Computed values

A substitutional antimony impurity at the selenium site (site 3 of 4) in TiMo3Se8 (space group Pmm2, #25) (substituted fraction x = 1/16) was studied in HSE (remark: doubtful: it includes the strain energy of another functional's geometry), where its ΔE_sub equals 2.2 eV.